tetragonal Ba7Bi3O2 in I4/mmm, tetragonal, substitutional Sn impurity at the Bi site (9-fold site), 1 out of 6
functional: GGA-PBEsol
electronic DOS in a window of about ±0.4 eV centered on the Fermi energy: 0.348 states/eV per atom

trigonal TiMo2VS8 in P3m1, trigonal, substitutional Sc impurity at the Mo site (site 1 of 2), 1 out of 6
functional: v2-sregTM
electronic DOS in a window of about ±0.4 eV centered on the Fermi energy: 0.338 states/eV per atom
spin polarisation in the vicinity of the Fermi level: -12.58 %
net spin magnetization integrated over the cell: 2.673 μ_B
max. atomic spin moment ms: 0.893 μ_B

tetragonal Pt3Al in I4/mcm, tetragonal, substitutional Ge impurity at the Pt site (site 1 of 2), x_Ge = 4.17%
functional: HSE06 hybrid DFT
remark: doubtful: the cell's symmetry or starting geometry may have kept it from a lower structure
electronic DOS in a window of about ±0.4 eV centered on the Fermi energy: 0.369 states/eV per atom

hexagonal CrNiP in P-62m, hexagonal, neutral Ni-on-Cr antisite, 27-atom supercell
functional: GGA-PBEsol
electronic DOS in a window of about ±0.4 eV centered on the Fermi energy: 0.817 states/eV per atom
spin polarisation in the vicinity of the Fermi level: -2.89 %
net spin magnetization integrated over the cell: 7.804 μ_B
max. atomic spin moment ms: 1.488 μ_B

monoclinic ordered Zr0.5Ti0.5Se2 in P2/m, monoclinic, substitutional W impurity at the Ti site, 1 out of 4
functional: rVV10
electronic DOS in a window of about ±0.4 eV centered on the Fermi energy: 0.432 states/eV per atom

tetragonal RuFe2Al3 in P4/mmm, tetragonal
functional: r2SCAN meta-GGA
electronic DOS in a window of about ±0.4 eV centered on the Fermi energy: 0.608 states/eV per atom
spin polarisation in the vicinity of the Fermi level: -53.59 %
max. atomic spin moment ms: 2.191 μ_B

HfSn3S7Te in P3m1, In substituting for Hf, 1 in 4
functional: GAM
electronic DOS in a window of about ±0.4 eV centered on the Fermi energy: 0.226 states/eV per atom

trigonal Ti6GaSn2 in P31m, trigonal
functional: HSE06 hybrid DFT
electronic DOS in a window of about ±0.4 eV centered on the Fermi energy: 0.621 states/eV per atom